Calculated properties

## monoclinic CaAgAuGeS<sub>4</sub> (C2)
r2SCAN results
volume: 23 Å³/atom

## tetragonal TaRh<sub>8</sub> (I4/mmm)
r2SCAN results
volume: 14 Å³/atom

## monoclinic ZrSnO<sub>4</sub> (C2/c)
SevenNet-0+D3(BJ) (machine-learned potential) results
volume: 12 Å³/atom

## tetragonal Sc<sub>4</sub>Mn<sub>4</sub>Pb<sub>3</sub>Si (I4mm)
HSE06 results
volume: 21 Å³/atom

## rhombohedral MgCdPt<sub>3</sub>Si (R3m)
PBEsol results
volume: 16 Å³/atom

## tetragonal MgPt<sub>5</sub>Al<sub>2</sub> (I4/mmm)
EAM (force field) results
remark: doubtful: it relaxed to a cell whose proportions differ from the given one's by over 8%
volume: 15 Å³/atom

## monoclinic Hf<sub>2</sub>PS<sub>2</sub> (C2/m)
rev-vdW-DF2 results
volume: 20 Å³/atom

## YScN2 (R-3m)
PET-MAD-S 1.6+D3(BJ) (machine-learned potential) results
volume: 13 Å³/atom

## triclinic Zn<sub>3</sub>CdSn<sub>4</sub>As<sub>6</sub>Sb<sub>2</sub> (P1)
PBEsol results
volume: 27 Å³/atom

## BaAg3In (I4mm)
PBEsol results
volume: 25 Å³/atom

## Ag2InGaTe4 (I-42m)
r2SCAN results
volume: 32 Å³/atom

## YLu2Ni3In3 (Amm2)
MACE-MPA-0 (machine-learned potential) results
volume: 20 Å³/atom